Simulation summary

Q: What does r2SCAN give for orthorhombic CrRuAs<sub>2</sub> (Pmn2<sub>1</sub>)?
A: The energy of formation is -0.35 eV per atom.

Task: estimate the r2SCAN result for Na2CdSi2S6 (Cc).
Answer: energy of formation -1.02 eV per atom

Q: What does r2SCAN give for HfZr2Pd4As4 (Pm)?
A: The energy of formation is -0.91 eV per atom.

Q: What does r2SCAN give for orthorhombic Y<sub>2</sub>IrPtGa<sub>4</sub> (Amm2)?
A: The energy of formation is -0.93 eV per atom.